Calculated properties

With r2SCAN+U, we obtain for monoclinic Ca2NiPtO6 (#14) a nearest-neighbour bond length d(Pt–O) of 1.96 Å, a nearest-neighbour bond length d(Ni–O) of 2.00 Å and a nearest-neighbour bond length d(Ca–O) of 2.29 Å.

Calculations on monoclinic ThVO4F (#12) with r²SCAN yield an average atomic basin volume of thorium from Bader analysis of 17.1 Å3, an average atomic basin volume of vanadium from Bader analysis of 7.7 Å3, an average atomic basin volume of oxygen from Bader analysis of 16.9 Å3 and an average atomic basin volume of fluorine from Bader analysis of 16.2 Å3.

Calculations on Tb4PtGa12 (Im-3m) with r²SCAN yield a mean atomic volume of 19 Å3/atom.

Calculations on triclinic C5H9N3S (#2) with r2SCAN+rVV10 yield a density of states effective mass for electrons of 5.5 m_0, an effective density of states in the conduction band at 300 K of 3.2e+20 per cm³, an energy distance from the lowest conduction band to the next of 0.26 eV, an effective mass of a hole (m*_h) of 6.7 m_0, a density of states effective mass of holes of 9.6 m_0 and an effective valence band density of states (300 K) of 7.5e+20 per cm³.

With r²SCAN, we obtain for tetragonal Nb3PdAu (#107) a plasma frequency of 4.08 eV, a root mean square (RMS) electron velocity on the Fermi surface of 4.66 ×10⁵ m/s, a ρλ of 14.7 ×10⁻¹⁶ Ω m², a plasma frequency along the direction where it is lowest of 3.00 eV, a maximum Drude plasma frequency of 4.53 eV and a ρλ product along the best axis of 11.8 ×10⁻¹⁶ Ω m².

Calculations on Ba3FeTa2O9 (C2/m) with r2SCAN+U yield an absolute value of the spin moment μ_S at the Fe site (SOC included) of 3.51 μB.

With r²SCAN, we obtain for trigonal Ba3MgRu2O9 (#164) a hole effective mass in the ab plane of 2.9 m_0 and an effective hole mass along the crystallographic c axis of 3.2 m_0.

Calculations on orange HgI2 (#137) with r2SCAN+rVV10 yield a nearest-neighbour bond length d(Hg–I) of 2.82 Å.

Calculations on orthorhombic MnRh2 (#62) with r²SCAN yield a largest on-site spin moment (sphere-integrated) of 3.68 μB and an energy of the lowest competing magnetic order relative to the lowest altermagnetic order of -102 meV per magnetic atom.

Calculations on monoclinic Ca2GeP2 (#14) with HSE06 yield a theoretical energy gap of 1.0 eV.

With r²SCAN, we obtain for orthorhombic La2Pt8B (#38) a per-atom electron population of the occupied La(5d) states of 2.0, a normalized first moment of the occupied La 5d projected density of states about E_F of -3.48 eV, a per-atom electron population of the occupied La(4f) states of 0.2, a normalized first moment of the occupied La 4f projected density of states about E_F of -2.40 eV, a per-atom electron population of the occupied Pt(5d) states of 8.9 and a normalized first moment of the occupied Pt 5d projected density of states about E_F of -3.35 eV.

Calculations on La2Zn5Ga3 (Ibam) with r²SCAN yield an unscreened intraband plasma energy of 4.35 eV, a minimum Drude plasma frequency over polarization directions of 4.22 eV, a lowest plasmon energy of 13.16 eV, a solar absorptivity of the opaque material of 40 %, a luminous transmittance T_lum for a 10 nm thin film of 21 % and a spectral extent of optical hyperbolicity of 0.00 eV.

Calculations on orthorhombic CrWO4 (#65) with r2SCAN+U yield a per-atom electron population of the occupied Cr(3d) states of 4.0, a DOS-weighted average of E − E_VBM over occupied Cr 3d states of -3.02 eV, a per-atom electron population of the occupied W(5d) states of 3.2, a DOS-weighted average of E − E_VBM over occupied W 5d states of -4.89 eV, a per-atom electron population of the occupied O(2p) states of 4.9 and a DOS-weighted average of E − E_VBM over occupied O 2p states of -4.44 eV.

Calculations on monoclinic CeMnSe3 (#11) with r²SCAN yield a ΔH_f of -1.5 eV per atom.

With r²SCAN, we obtain for GdOs2B2 (Fddd) an absolute value of the nuclear quadrupole coupling constant of boron of 1.37 MHz and a frequency of the uppermost B NQR line of 0.728 MHz.

Calculations on orthorhombic SmRhBi (#62) with r²SCAN yield a rhodium electric field gradient (V_zz) of 3.39 ×10²¹ V/m², an EFG asymmetry parameter η at the Rh site of 0.74, a bismuth electric field gradient (V_zz) of 19.2 ×10²¹ V/m², an EFG asymmetry parameter η at the Bi site of 0.10, an absolute value of the nuclear quadrupole coupling constant of bismuth of 196 MHz and a frequency of the uppermost Bi NQR line of 32.6 MHz.

With r2SCAN+rVV10, we obtain for tetragonal Cs2YbBrCl3 (#107) a theoretical minimum direct energy gap of 0.78 eV and a theoretical E_g^SOC of 0.26 eV.

Calculations on monoclinic Y3AmS6 (#11) with r²SCAN yield a depth of the opposite-spin VBM below the overall VBM of 0.18 eV and a CBM offset between the two spin channels of 1.50 eV.

Calculations on rhombohedral Li4Ce3YSe8 (#166) with r²SCAN yield a ΔH_f of -1.9 eV per atom.

Calculations on rhombohedral LiYSeS (#160) with r2SCAN shifted to the HSE06 gap yield a static refractive index n(0) of 2.38, a high-frequency relative permittivity of 5.65, a n at 589 nm of 2.51, a static electronic birefringence of 0.092, a 589 nm birefringence of 0.120 and a reciprocal dispersive power of 13.

Calculations on Ag6ZnSb (P4/mmm) with r²SCAN yield a σ_abs/V for a small spherical nanoparticle in water at λ = 400–700 nm of 22 μm²/μm³ and a σ_abs/V for a small spherical nanoparticle in water at λ = 700–1350 nm of 2.4 μm²/μm³.

With r2SCAN+U, we obtain for orthorhombic FeZrF6 (#71) an electron effective mass along the b axis of 2.0 m_0.

With r2SCAN+rVV10, we obtain for monoclinic Cs3Tm11Te18 (#12) a nearest-neighbour bond length d(Tm–Te) of 2.95 Å and a nearest-neighbour bond length d(Cs–Te) of 3.84 Å.

Calculations on beta-K2Hg3Ge2S8 with r2SCAN+rVV10 yield an effective mass of electrons of 0.40 m_0.

With r2SCAN+rVV10, we obtain for monoclinic YAuTe2 (#9) an yttrium electric field gradient (V_zz) of 2.55 ×10²¹ V/m² and an EFG asymmetry parameter η at the Y site of 0.73.

With r²SCAN, we obtain for orthorhombic Hf3AlO (#63) an elastic stiffness constant C11 of 249 GPa, an elastic stiffness constant C12 of 133 GPa, an elastic stiffness constant C13 of 110 GPa, an elastic stiffness constant C22 of 219 GPa, an elastic stiffness constant C23 of 108 GPa and an elastic stiffness constant C33 of 266 GPa.

With r²SCAN, we obtain for Ra3Np2N6 (I4/mmm) a nearest-neighbour bond length d(Np–N) of 1.98 Å and a nearest-neighbour bond length d(Ra–N) of 3.01 Å.

With r2SCAN+U, we obtain for triclinic V12O29 (#2) a mean atomic volume of 12 Å3/atom.

With r²SCAN, we obtain for tetragonal Tl4Ca3F10 (#139) an energy separation between the two highest valence bands of 0.00 eV.

With r²SCAN, we obtain for orthorhombic Sc3Cu2Ga9 (#71) a per-atom electron population of the occupied Ga(4p) states of 2.3 and a normalized first moment of the occupied Ga 4p projected density of states about E_F of -4.03 eV.

With r²SCAN, we obtain for tetragonal Y2Pd4CuGa3 (#115) a plasma frequency of 4.48 eV, a root mean square (RMS) electron velocity on the Fermi surface of 5.39 ×10⁵ m/s, a ρλ of 14.3 ×10⁻¹⁶ Ω m², a plasma frequency along the direction where it is lowest of 3.70 eV, a maximum Drude plasma frequency of 4.82 eV and a ρλ product along the best axis of 11.9 ×10⁻¹⁶ Ω m².

Calculations on hexagonal YCuAu (#187) with r²SCAN yield a luminous transmittance T_lum for a 10 nm thin film of 48 %, a spectral extent of optical hyperbolicity of 0.00 eV and an average interband ε₂ between 800 and 2500 nm of 41.